r²SCAN run on SrB4S7 (#31), (1 0 0)-oriented surface, BS2-terminated, with S beneath, from the bulk band edges finished: ionization potential = 6.2 eV